First-principles data

isolated slab with 8 metal-atom layers built from bulk P21/c Hf0.5Zr0.5O2 in the (-101) orientation, hafnium and zirconium occupying alternate planes, 1 NH3 added to each face of the 35 Å² cell by r2SCAN+rVV10 (remark: not checked against measurements; sensitive to the arrangement of H) → absolute electrostatic potential energy difference between the vacuum regions on either side of the slab 0.00 eV, ionization potential change ΔI compared with the bare slab (bulk valence band top to vacuum level, both faces averaged) -2.22 eV
isolated slab with 6 metal-atom layers built from bulk P21/c ZrO2 in the (010) orientation, HCl coverage of 1 per 27 Å² on each side by PBEsol on r2SCAN+rVV10 geometries (remark: not checked against measurements; sensitive to the arrangement of H) → absolute electrostatic potential energy difference between the vacuum regions on either side of the slab 0.00 eV